{"formula": "amorphous Ga-Zn oxide (Ga:Zn = 1:5)", "case": "Zn atom (with a share of the trapped electrons; neighbours O at 1.95, 2.10 and 2.12 Å; nearest metal Zn at 2.51 Å; 2.79 Å from the defect) at interstitial H (charge -1; as a hydroxyl; nearest metals Zn at 2.4 Å, Zn at 2.4 Å, Zn at 2.5 Å, Ga at 2.6 Å and Zn at 2.8 Å)", "xc": "LAK on r2SCAN geometries", "remark": "such values missed their lab check; a learned potential made the glass; metals trap two of the electrons, and in HSE06 such forms are almost never as stable as charge +1", "⁶⁷Zn NQCC (C_Q) [MHz]": 19.3, "electric field gradient asymmetry parameter": 0.44}
{"formula": "amorphous ternary oxide containing gallium and zinc in a mole ratio of 1 to 1", "case": "Zn atom (bonded to 4 O; 3.41 Å from the defect) at an O vacancy (charge +2; the missing O was bonded to 2 Ga and 1 Zn; nearest metals Ga at 1.6 Å, Ga at 2.0 Å, Zn at 2.0 Å, Zn at 3.0 Å and Zn at 3.4 Å)", "xc": "HSE06 on r2SCAN geometries", "remark": "such values missed their lab check; a learned potential made the glass; includes a lasting rearrangement of the glass", "⁶⁷Zn NQCC (C_Q) [MHz]": -13.3}
{"formula": "amorphous In-Zn oxide (In:Zn = 1:2)", "case": "Zn atom (bonded to 4 O; 3.29 Å from the defect) at interstitial H (charge +1; as a hydroxyl; nearest metals Zn at 2.3 Å, Zn at 2.5 Å, In at 2.7 Å, In at 2.7 Å and In at 2.7 Å)", "xc": "LAK on r2SCAN geometries", "remark": "such values missed their lab check; a learned potential made the glass; the sign means little, as η is near 1", "⁶⁷Zn NQCC (C_Q) [MHz]": -18.2}